Simulation summary

* BiSb in P21/m: PBE minimum pair distance r_min around Bi sites 3.034 Å
* Pt4GeSi3 in #26: PET-OMAD-S (machine-learned potential) shear modulus (VRH average) 60.44 GPa, polycrystalline Young's modulus (Hill) 163.1 GPa, Poisson's ratio from the Hill-averaged bulk and shear moduli 0.349, longitudinal acoustic velocity (polycrystalline average) 4.510 km/s, transverse elastic wave velocity in the polycrystal 2.172 km/s, elastic Debye temperature θD 293.6 K
* WMo5N6 in C2/m, -1% uniaxial strain along [010]: PBEsol d_max from W to its first coordination shell 2.148 Å, average Poisson strain 0.259 %
* NiAgCo2 in #123: EAM (force field) mean atomic volume 12.9 Å³ per atom